Compound; System; Functional; Remark; Result
gaseous TaCl4(OMe); name: tetrachloro(methoxo)tantalum; B2GP-PLYP-D3(BJ)//ωB97X-D3(BJ); not checked against measurements; "vertical ionization potential 10.71 eV; adiabatic IP 9.74 eV; vertical electron affinity EA_v 1.14 eV; adiabatic electron affinity E_ea 1.98 eV; VDE of the anion 2.27 eV"
Ge(100)-(2×1), with one H on each dimer atom; band of the antisymmetric C-H stretch of CH2 bonded to C and N (2 modes per cell) at the reacting site after the step Ge-H* + Hf(NEtMe)4 → Ge-Hf(NEtMe)3* + HNEtMe, 1.3 nm² cell; rev-vdW-DF2; the product may have lower forms; d_avg of the bonds involved in the stretching mode 1.112 Å